Calculated properties

Formula; Space group; Case; Theory; Remark; ΔE_sub [eV]
InGaSeTe; P1; Br substituting for Te (site 1 of 2), 1 in 8; PBE+D3(BJ); doubtful; -0.1